{"formula": "CdSiAsBr", "sg": "P3m1", "xc": "rev-vdW-DF2", "remark": "doubtful: the average over energy may be far from the value at the Fermi level itself, and can even change the other way", "DOS near EF (about ±0.2 eV) [states/eV per atom]": 0.158}
{"formula": "TaVSe5", "sg": "Pm", "case": "-1% biaxial strain in the (001) plane", "xc": "GLLB-SC", "hole effective mass (harmonic mean over directions) [mₑ]": 1.189}
{"formula": "cubic InN", "measured": "band gap = 0.61 eV (zincblende, direct)", "xc": "hybrid DFT (HSE06)", "calculated Eg (direct) [eV]": 0.351}
{"formula": "NaAgTaNbO6", "sg": "R3", "xc": "HSE06@PBE", "calculated E_gap [eV]": 4.76}